Computed values

| formula | symmetry | method | result |
|---|---|---|---|
| Cl6 Cr1 Pb1 Rb1 | P312 | r²SCAN+U+rVV10 | net moment 0.00 μB per atom |
| Sr3Pd2Ga9 | Immm | r2SCAN meta-GGA | mean Bader basin volume (Sr) 18.1 Å³; mean Bader basin volume (Pd) 21.9 Å³; mean Bader basin volume (Ga) 20.4 Å³ |
| Al5 Ba1 Cu1 Ir1 | Imm2 | r2SCAN meta-GGA | calculated band gap with spin-orbit coupling 0.00 eV |
| Al1 B2 Mn5 Ti2 | P4/mbm | r2SCAN meta-GGA | nearest neighbours (Mn–B) 2.12 Å; nearest neighbours (Mn–Al) 2.53 Å; nearest neighbours (Ti–B) 2.56 Å |
| FeCo3Pt | P21/m | r2SCAN meta-GGA | volume 12.1 Å³ per atom |
| LiBeH3 | P-1 | r²SCAN shifted to the HSE06 gap | refractive index at 589 nm (nearly perpendicular to the ab plane) 1.75; refractive index at 589 nm (at 13° from a) 1.78; refractive index at 589 nm (at 10° from b) 1.78 |
| C2H14Mn2N2O10P2 | P1 | r²SCAN+U+rVV10 | elastic constant (C44) 13.1 GPa; elastic constant (C55) 19.1 GPa; elastic constant (C66) 18.8 GPa; elastic constant (C14) 1.6 GPa; elastic constant (C15) -5.3 GPa; elastic constant (C16) -18.4 GPa |
| Bi1 Co2 Ga1 Nb2 | I-42d | r2SCAN meta-GGA | elastic constant (C11) 298 GPa; elastic constant (C12) 99.3 GPa; elastic constant (C13) 96.0 GPa; elastic constant (C33) 292 GPa; elastic constant (C44) 72.7 GPa; elastic constant (C66) 75.6 GPa |